Task: estimate the r2SCAN meta-GGA result for Pd7CuAu [Cm, #8].
Answer: density of states within about 0.4 eV of the Fermi energy 1.301 states/eV per atom, GH 46.28 GPa, Hill-averaged Young's modulus 127.8 GPa, enthalpy of mixing ΔH_mix from the C2/m end members Pd7Cu2 and Pd7Au2 -1.099 meV atom⁻¹, VRH Poisson's ratio 0.381 and aggregate compressional wave velocity VP 4.387 km s⁻¹

Q: What does HSE06 hybrid DFT give for a neutral Ir vacancy (site 1 of 2) in Mg2Ir3Zn3 [Amm2] (24-atom cell)?
A: The density of states within about 0.4 eV of the Fermi energy is 0.294 states/eV per atom.

Task: estimate the PET-OMat-S (machine-learned potential) result for Sr2PdAl [R3m, #160].
Answer: lowest ω_opt(Γ) (< 0 if imaginary) 73.70 cm^-1

Task: estimate the HSE06 hybrid DFT result for silver-site cadmium (Cd_Ag) (next to 8 Ag and 4 Au) in AuAg2 [Fddd, #70] (substitution level 1/16).
Answer: density of states within about 0.4 eV of the Fermi energy 0.242 states/eV per atom